{"formula": "Cu2LiNaO4", "sg": "P-1", "xc": "r²SCAN", "density ρ [g/cc]": 4.43, "E_hull (compound itself excluded from the hull) [meV/atom]": 33, "cohesive energy of the solid [eV/atom]": 3.91}
{"formula": "CaSr6H12Br2", "sg": "P-6", "xc": "r²SCAN", "density ρ [g/cc]": 3.59, "E_hull (compound itself excluded from the hull) [meV/atom]": 5, "cohesive energy of the solid [eV/atom]": 3.01}
{"formula": "Hg2I2ClF", "sg": "Cm", "xc": "rev-vdW-DF2", "density ρ [g/cc]": 6.45}
{"formula": "Li3MnOF3", "sg": "Pmmn", "xc": "r2SCAN+U", "density ρ [g/cc]": 2.98, "E_hull (compound itself excluded from the hull) [meV/atom]": 65}
{"formula": "SnRuLa", "sg": "P4/nmm", "xc": "GGA-PBEsol", "density ρ [g/cc]": 8.15, "density of states at the Fermi level [per eV per atom]": 1.14}
{"formula": "KBa3Ge4", "sg": "Pmm2", "xc": "r²SCAN", "density ρ [g/cc]": 4.69, "E_hull (compound itself excluded from the hull) [meV/atom]": 25, "cohesive energy of the solid [eV/atom]": 3.40, "density of states at the Fermi level [per eV per atom]": 0.37}
{"formula": "ScSeI", "sg": "Pmmn", "xc": "r2SCAN+rVV10", "density ρ [g/cc]": 4.51, "E_hull (compound itself excluded from the hull) [meV/atom]": -3, "cohesive energy of the solid [eV/atom]": 4.53}
{"formula": "CuBaSi", "sg": "P-6m2", "xc": "GGA-PBEsol", "density ρ [g/cc]": 5.26, "density of states at the Fermi level [per eV per atom]": 0.75}
{"formula": "MnSmLiO4", "sg": "I4mm", "xc": "r²SCAN", "density ρ [g/cc]": 5.83, "E_hull (compound itself excluded from the hull) [meV/atom]": 127}
{"formula": "RaTaN2", "sg": "P4/nmm", "xc": "r2SCAN+rVV10", "density ρ [g/cc]": 8.07, "cohesive energy of the solid [eV/atom]": 6.11, "density of states at the Fermi level [per eV per atom]": 0.336}
{"formula": "Cu2Sr2O5", "sg": "Pbam", "xc": "r²SCAN", "density ρ [g/cc]": 5.75, "E_hull (compound itself excluded from the hull) [meV/atom]": 55, "cohesive energy of the solid [eV/atom]": 4.61, "density of states at the Fermi level [per eV per atom]": 0.24}
{"formula": "AlAuGeSe4", "sg": "I-4", "xc": "r²SCAN", "density ρ [g/cc]": 5.71, "E_hull (compound itself excluded from the hull) [meV/atom]": 59, "cohesive energy of the solid [eV/atom]": 3.47}
{"formula": "SbOCl", "sg": "P4/nmm", "xc": "r²SCAN", "density ρ [g/cc]": 5.22, "E_hull (compound itself excluded from the hull) [meV/atom]": 65, "cohesive energy of the solid [eV/atom]": 3.45, "observed": "SbOCl (P21/c): density 4.36 g/cm³ (single crystal, X-ray density from cell, X-ray diffraction)"}
{"formula": "SnSbTe4", "sg": "P-3m1", "xc": "r2SCAN+rVV10", "density ρ [g/cc]": 6.33, "cohesive energy of the solid [eV/atom]": 2.83, "density of states at the Fermi level [per eV per atom]": 0.041}
{"formula": "CuZrLiP2", "sg": "P3m1", "xc": "GGA-PBE", "density ρ [g/cc]": 4.67, "E_hull (compound itself excluded from the hull) [meV/atom]": 10, "cohesive energy of the solid [eV/atom]": 4.50, "density of states at the Fermi level [per eV per atom]": 0.11}
{"formula": "GaInAu2S4", "sg": "P2/m", "xc": "r²SCAN", "density ρ [g/cc]": 6.64, "E_hull (compound itself excluded from the hull) [meV/atom]": 44}
{"formula": "BiSrNaF6", "sg": "Imm2", "xc": "r²SCAN", "density ρ [g/cc]": 5.31, "E_hull (compound itself excluded from the hull) [meV/atom]": 27, "cohesive energy of the solid [eV/atom]": 4.40}
{"formula": "layered double perovskite Co2SmBaO6", "xc": "r²SCAN", "density ρ [g/cc]": 7.40, "E_hull (compound itself excluded from the hull) [meV/atom]": 113, "density of states at the Fermi level [per eV per atom]": 0.39}
{"formula": "scheelite-type MoBaO4", "xc": "r²SCAN", "density ρ [g/cc]": 4.91, "cohesive energy of the solid [eV/atom]": 5.93, "observed": "density 4.975 g/cm³ (scheelite)"}
{"formula": "GeBrCl4", "sg": "P-3", "xc": "r2SCAN+rVV10", "density ρ [g/cc]": 2.24, "E_hull (compound itself excluded from the hull) [meV/atom]": 63, "cohesive energy of the solid [eV/atom]": 2.70}
{"formula": "ZnPt3Mg3Ge3", "sg": "P3m1", "xc": "r²SCAN", "density ρ [g/cc]": 8.97, "E_hull (compound itself excluded from the hull) [meV/atom]": 29, "cohesive energy of the solid [eV/atom]": 4.10, "density of states at the Fermi level [per eV per atom]": 0.24}
{"formula": "Sn2KCl5", "sg": "I4/mcm", "xc": "r2SCAN+rVV10", "density ρ [g/cc]": 3.50, "E_hull (compound itself excluded from the hull) [meV/atom]": -15, "cohesive energy of the solid [eV/atom]": 3.32}
{"formula": "LaOI", "sg": "P4/nmm", "xc": "r2SCAN+D4", "density ρ [g/cc]": 5.83, "E_hull (compound itself excluded from the hull) [meV/atom]": -180}
{"formula": "SiO2H2F2", "sg": "Pbca", "xc": "r2SCAN+rVV10", "density ρ [g/cc]": 3.18, "E_hull (compound itself excluded from the hull) [meV/atom]": 6, "cohesive energy of the solid [eV/atom]": 4.77}
{"formula": "PbTl2O2", "sg": "R-3m", "xc": "optB86b-vdW", "density ρ [g/cc]": 10.17, "E_hull (compound itself excluded from the hull) [meV/atom]": 60}
{"formula": "AlCaLi", "sg": "Imma", "xc": "r²SCAN", "density ρ [g/cc]": 1.78, "E_hull (compound itself excluded from the hull) [meV/atom]": 6, "cohesive energy of the solid [eV/atom]": 2.61, "density of states at the Fermi level [per eV per atom]": 0.46}
{"formula": "SnPd2Mg", "sg": "P4/mmm", "xc": "r²SCAN", "density ρ [g/cc]": 8.68, "E_hull (compound itself excluded from the hull) [meV/atom]": 108, "cohesive energy of the solid [eV/atom]": 3.85, "density of states at the Fermi level [per eV per atom]": 0.37}
{"formula": "TlCl", "sg": "Pm-3m", "xc": "r2SCAN+rVV10", "density ρ [g/cc]": 7.29, "E_hull (compound itself excluded from the hull) [meV/atom]": -215, "cohesive energy of the solid [eV/atom]": 3.05, "observed": "density 7 g/cm³ (CsCl type (B2)), cohesive energy 117.5 kcal/mol (298 K)"}
{"formula": "Mo3O6(BO3)2", "sg": "P31m", "xc": "r²SCAN", "density ρ [g/cc]": 3.35, "E_hull (compound itself excluded from the hull) [meV/atom]": 64, "cohesive energy of the solid [eV/atom]": 5.87}
{"formula": "half-Heusler NiDySb", "xc": "r²SCAN", "density ρ [g/cc]": 9.07, "E_hull (compound itself excluded from the hull) [meV/atom]": -93}
{"formula": "Cu2Ru3Ti4", "sg": "I4/mmm", "xc": "GGA-PBE", "density ρ [g/cc]": 8.06, "E_hull (compound itself excluded from the hull) [meV/atom]": 4, "cohesive energy of the solid [eV/atom]": 5.92, "density of states at the Fermi level [per eV per atom]": 0.48}
{"formula": "Bi2SeCl", "sg": "R-3m", "xc": "r2SCAN+rVV10", "density ρ [g/cc]": 7.09, "E_hull (compound itself excluded from the hull) [meV/atom]": 36, "cohesive energy of the solid [eV/atom]": 2.86, "density of states at the Fermi level [per eV per atom]": 0.06}